According to GGA-PBE, MgZn$_5$O$_6$ (Cm) has a minimum distance from O to its nearest neighbors of 1.980 Å and a longest center-to-vertex distance in the O coordination polyhedron of 2.018 Å.
At the GGA-PBEsol level, ZnP2O6 (Cc) shows a minimum distance from O to its nearest neighbors of 1.488 Å and a longest center-to-vertex distance in the O coordination polyhedron of 1.615 Å.